Simulation summary

formula & space group & system & functional & remark & result \\
\hline
otherwise clean Si(001)-2×1 & - & reaction SiH2* → Si* + H2(g) (elimination from an adsorbed fragment; the group's H leaves with one of its own H atoms) bridging the two atoms of one dimer (Si and Si), 2.36 nm² cell & RPBE//r²SCAN+rVV10 & not checked against measurements; a higher saddle may lie on the way & forward activation energy, maximum minimum-to-transition-state rise 1.59 eV; E_rev‡, largest minimum-to-saddle rise 0.25 eV \\
wurtzite GaN & P63mc & P on N's site next to interstitial F, charge -1, Cs symmetry, local vibrational mode: the highest of 9, mostly of atoms other than the defect's F & RPBE at r²SCAN's lattice & the structure may be metastable in r2SCAN & ν_harm 797 cm^-1 \\
amorphous mixed oxide of indium, gallium and zinc in the atomic proportions 10:1:1 & - & O atom (bonded to 4 In; 3.76 Å from the defect) at interstitial H (charge +1; as a hydroxyl; nearest metals In at 2.7 Å, In at 2.7 Å, In at 2.9 Å, Zn at 3.1 Å and In at 3.1 Å) & HSE06 on r²SCAN geometries & such values missed their lab check; a learned potential made the glass & ¹⁷O QCC (C_Q) 2.00 MHz \\
P_Si–H complex near the Si(001)/Si4O5N2 interface & - & at a depth of 7.7 Å in the Si from interface 1 & HISS & one site in one model; shallow levels aren't counted; its depth differs with its charge & stable charge state at the Si VBM 2 e; equilibrium charge state at EF = EC in Si 0.00 e \\
Nb1 Si2 & P6_222 & silicon-site zinc, element-rich limits at μi = μi(pure element) or where a vacancy formation energy reaches zero, other compounds neglected & r²SCAN & not checked against measurements & defect formation energy of dissolved Zn, Nb-rich chemical potentials, bulk Zn reference 0.03 eV; defect formation energy of dissolved Zn, Si-rich chemical potentials, bulk Zn reference 0.83 eV \\
Ti2N & P42/mnm & I migration by the interstitial mechanism & r²SCAN & not checked against measurements; the lowest interstitial has a host atom off its site, which may take a high barrier to reach; in the undisturbed crystal it would dissolve less, bind to vacancies more strongly and perhaps move faster; the small cell strains the interstitial, raising its energy; the small cell strains the saddle, raising its energy; reaching this path from the most stable site may cost more & migration barrier for 3D diffusion without ZPE correction 2.10 eV; 3D migration energy barrier Em with zero-point correction 2.09 eV \\
reaction Al(CH3CH(CH2)CH3)3Br* + ZrBr3* → Al(CH3CH(CH2)CH3)2Br* + Zr(CH3CH(CH2)CH3)Br3* on Al-terminated D023-ZrAl3(110) & - & - & r²SCAN+rVV10//rev-vdW-DF2 & the same calculation in rev-vdW-DF2 missed its lab check & Ea relative to separately adsorbed reactants 0.68 eV \\
monoclinic ZrO2 & P21/c & Ga on Zr's site next to N on O's site, charge +1, spin 1/2, on the O site with 3 Zr at a mean 2.09 Å, about C1 symmetry, nucleus: O with 3 Zr at 2.03 to 2.19 Å, 2.84 Å from the atom with the most spin & HSE06 & this charge is never the stable one & isotropic hyperfine parameter a for ¹⁷O -6.38 MHz; anisotropic ¹⁷O hyperfine coupling constant b (A∥ = a + 2b) -3.24 MHz; ¹⁷O quadrupole coupling constant 0.83 MHz; electric field gradient asymmetry parameter 0.72; Voronoi spin population of the atom 0.018 electrons; s contribution to the site's PAW-sphere spin magnetisation 0.001 electrons \\